First-principles data

Task: estimate the PET-OMat-S (machine-learned potential) result for hexagonal TiPtSi [P6$_3$mc, #186].
Answer: bulk elastic modulus 163 GPa